First-principles data

amorphous In2O3, In atom (with a share of the trapped electrons; neighbours O at 2.07, 2.10, 2.17 and 2.27 Å; nearest metal In at 2.78 Å; 2.5 Å from the defect) at interstitial H (charge -1; as a hydroxyl; nearest metals In at 2.5 Å, In at 2.6 Å, In at 2.7 Å, In at 2.9 Å and In at 3.0 Å); r2SCAN (remark: not checked against measurements; a learned potential made the glass; it may ionize in a larger cell; metals trap two of the electrons, and in HSE06 such forms are almost never as stable as charge +1; without the cell's charged background, about 0.2 eV higher per unit of positive charge; with the core hole its sign may differ); initial-state In 1s core-level shift (CLS) from the mean In binding energy in the defect-free film: 0.24 eV; initial-state In 1s core-level binding energy shift relative to the same atom in the defect-free structure: 0.22 eV
amorphous In-Zn oxide (In:Zn = 1:2), In atom (bonded to 6 O; 3.30 Å from the defect) at interstitial H (charge -1; as H on metal; nearest metals Zn at 1.6 Å, Zn at 1.7 Å, Zn at 3.2 Å, Zn at 3.2 Å and Zn at 3.2 Å); r2SCAN (remark: not checked against measurements; a learned potential made the glass; usually not the lowest form at this charge; without the cell's charged background, about 0.2 eV higher per unit of positive charge; with the core hole its sign may differ); initial-state In 1s core-level shift (CLS) from the mean In binding energy in the defect-free film: -0.28 eV; initial-state In 1s core-level binding energy shift relative to the same atom in the defect-free structure: -0.18 eV